Formula, Case, Method, Remark, ΔE relative to wurtzite [meV per formula unit]
"layered hexagonal Al0.75Sc0.25N with Hf donors on 12.5% of the cation sublattice and compensating metal-site vacancies on 4.17% of it, flat layers imposed", "stress-free, one quasi-random Al28Sc12Hf6N48 cell", r2SCAN+rVV10, not checked against measurements, 61.1
"Mg/Si co-substituted AlN in the layered hexagonal phase, kept flat, with cation-site fractions of 25% and 25%, respectively", "stress-free, one quasi-random Al24Mg12Si12N48 cell", HSE06 on r2SCAN+rVV10 geometries, not checked against measurements, 267.1
"zinc-blende-type GaN alloyed with Ca and Ti at cation fractions of 16.7% and 16.7%, respectively", "stress-free, one quasi-random Ga32Ca8Ti8N48 cell", LDA, not checked against measurements, 39.7
halite-type Al0.75Sc0.25N with gallium replacing 33.3% of the host cations, "stress-free, one quasi-random Al20Ga16Sc12N48 cell", LDA, the same calculation in r2SCAN+rVV10 missed its lab check, 242.2